DFT results

Task: estimate the r2SCAN meta-GGA result for RhPtSn₂ [P3̄m1, No. 164].
Answer: ρλ along the worst axis 16.5 ×10⁻¹⁶ Ω m²

Q: What does r2SCAN meta-GGA give for Ca₂MgBiN [P4/mmm, No. 123]?
A: The CIELAB lightness L* is 64, the CIELAB a* is -1, the b* coordinate in CIELAB colour space is -5 and the C* value in CIELAB color space is 5.

Q: What does r2SCAN+U give for KNa₂CeBr₆ [R3, No. 146]?
A: The closest Na–Br contact distance is 2.92 Å, the closest Ce–Br contact distance is 2.93 Å and the closest K–Br contact distance is 3.21 Å.

Q: What does r2SCAN meta-GGA give for Ca₂Pt₆Ge [C2/m, No. 12]?
A: The average QTAIM charge of Ca is 1.42 e, the average QTAIM charge of Pt is -0.58 e and the average QTAIM charge of Ge is 0.64 e.

Task: estimate the r2SCAN meta-GGA result for ZrMn₆Ga₆ [Imm2, No. 44].
Answer: ρλ along the worst axis 62.6 ×10⁻¹⁶ Ω m²

Task: estimate the r2SCAN meta-GGA result for YSc₃Fe [Pm3̄m, No. 221].
Answer: density of electronic states at ε_F 1.01 per eV per atom

Q: What does r2SCAN meta-GGA give for Y₄MgPt [F4̄3m, No. 216]?
A: The incompressibility is 56 GPa.

Q: What does r2SCAN meta-GGA give for AuIn₂S₃Cl [R3̄m, No. 166]?
A: The closest Au–S contact distance is 2.42 Å, the closest In–S contact distance is 2.59 Å and the closest In–Cl contact distance is 2.74 Å.